Calculated properties

crystal & symmetry & theory & bulk modulus B0 [GPa] \\
\hline
C3HfTa2 & Immm, No. 71 & PET-OMat-S (machine-learned potential) & 286 \\